When Kr (krypton) (Fm-3m, cubic) (at 2 GPa) is calculated with MS0 (remark: doubtful), the reciprocal of the direction-averaged inverse hole effective mass is 1.545 m_e.
When AsH4Br (P4/nmm) (on the lattice of PH4Br) is calculated with LDA, the reciprocal of the direction-averaged inverse hole effective mass is 1.469 m_e.
When C4H6Cl10Ge4 (P-1, triclinic) is calculated with LDA, the reciprocal of the direction-averaged inverse hole effective mass is 1.777 m_e.
We ran LDA on Nb2Rh2GaBi intermetallic (I-42d, tetragonal) and found that its reciprocal of the direction-averaged inverse hole effective mass is 0.405 m_e.
We ran vdW-DF-C09 on Cs2RbTl3I6 (cesium rubidium thallium iodide) (C2/m, monoclinic) (remark: doubtful) and found that its reciprocal of the direction-averaged inverse hole effective mass is 2.676 m_e.
We ran rSCAN on Al4PAs3 (Amm2, orthorhombic) and found that its reciprocal of the direction-averaged inverse hole effective mass is 0.284 m_e.
When K2Hf2O5 (potassium hafnium oxide) (C2/m, monoclinic) is calculated with TPSS (remark: doubtful), the reciprocal of the direction-averaged inverse hole effective mass is 3.019 m_e.
When AgCNS (C2/c, monoclinic) (+4.5% shear strain between [100] and [010]) is calculated with r²SCAN, the reciprocal of the direction-averaged inverse hole effective mass is 1.380 m_e, the elastic strain energy is 1.687 meV atom⁻¹ and the shear component of the stress tensor is 0.676 GPa.
When PbAs2O2F8 (P-1, triclinic) is calculated with rev-vdW-DF2 (remark: doubtful), the reciprocal of the direction-averaged inverse hole effective mass is 4.086 m_e.
We ran optB88-vdW on PbGe2Cl6 (C2/m, monoclinic) (-3% uniaxial strain along [100]) and found that its reciprocal of the direction-averaged inverse hole effective mass is 2.414 m_e.
We ran r2SCAN+D3(BJ) on PF4 (P1) (remark: doubtful) and found that its reciprocal of the direction-averaged inverse hole effective mass is 6.632 m_e.
When C6HF2N3O6 (C2, monoclinic) (at 1.5 GPa) is calculated with TASK (remark: doubtful), the reciprocal of the direction-averaged inverse hole effective mass is 3.510 m_e.
When Y2Si2O7 (YDS) (Fd-3m, cubic) (+1% uniaxial strain along [110], other dimensions held) is calculated with r²SCAN (remark: doubtful), the reciprocal of the direction-averaged inverse hole effective mass is 1.506 m_e.
We ran rev-vdW-DF2 on CrSiO3 (Pmma, orthorhombic) (on the lattice of ZnSiO3) (remark: doubtful) and found that its reciprocal of the direction-averaged inverse hole effective mass is 2.338 m_e.
When SrLa2SnO6 (strontium lanthanum tin oxide) (R3, rhombohedral) (+2% biaxial strain in the (0001) plane) is calculated with GGA-PBEsol, the reciprocal of the direction-averaged inverse hole effective mass is 1.579 m_e, the elastic strain energy is 8.636 meV atom⁻¹ and the direction-averaged in-plane stress σip (positive for tension) is 4.548 GPa.
When a 2D sheet of Hf3TeSeS4 is calculated with GGA-PBEsol, the reciprocal of the direction-averaged inverse hole effective mass is 0.221 m_e.